rVV10+SOC run on F2 O2 U1 [R-3m], two-dimensional structure, layer count 4 finished: cleavage energy = 0.3 J/m²
r2SCAN+D4+SOC run on In3GaTe2Se2 [Pm], sheet, 2 layers finished: cleavage energy = 0.2 J/m²